Simulation summary

1. GaPbCsCl6 in P312, No. 149: PBEsol+D3(BJ) formation enthalpy -1.44 eV atom⁻¹
2. FrTl2NbS4 in I-42m: PBEsol formation enthalpy -0.81 eV atom⁻¹
3. CsAcTeSe in R3m: PBEsol formation enthalpy -1.61 eV atom⁻¹
4. MoSi5C6 in P3m1, No. 156: vdW-DF3-opt1 formation enthalpy -0.10 eV atom⁻¹
5. Nb2HfCN2 in I4mm, No. 107: optPBE-vdW formation enthalpy -1.24 eV atom⁻¹
6. Li2MgHgF6 in R3: rev-vdW-DF2 formation enthalpy -2.68 eV atom⁻¹
7. Al2CuAgTe4 in I-42m, No. 121: PBEsol formation enthalpy -0.28 eV atom⁻¹
8. Hg5MgSe4Te2 in P3m1, No. 156: PET-OMAD-S (machine-learned potential) formation enthalpy -0.32 eV atom⁻¹
9. LiLaCaS3 in C2/m, No. 12: PET-MAD-S 1.6 (machine-learned potential) formation enthalpy -2.20 eV atom⁻¹
10. Al2GaInSbAs3 in Cm, No. 8: PBEsol formation enthalpy -0.25 eV atom⁻¹
11. Au2RhZr in P4/mmm, No. 123: PBEsol formation enthalpy -0.48 eV atom⁻¹
12. Ru2MoW3 in Cmmm, No. 65: HSE06 formation enthalpy 0.18 eV atom⁻¹
13. LaNbS4 in P2/c: PET-MAD-S 1.6 (machine-learned potential) formation enthalpy -1.67 eV atom⁻¹
14. ScO2 in C2/m: HSE06 (remark: doubtful: it includes the strain energy of another functional's geometry) formation enthalpy -3.07 eV atom⁻¹
15. Fe4ZrMg in F-43m, No. 216: PBEsol formation enthalpy -0.18 eV atom⁻¹
16. CsCd4P2As in P4/mmm: MACE-MPA-0 (machine-learned potential) formation enthalpy -0.20 eV atom⁻¹